DFT results

orthorhombic AlInN<sub>2</sub> (aluminum indium nitride) (space group Pmc2<sub>1</sub>) by PBE+D3(BJ) (remark: doubtful: it includes the strain energy of another functional's geometry) → energy relative to the composition-weighted average of InN and AlN in their P63mc forms 39.02 meV/atom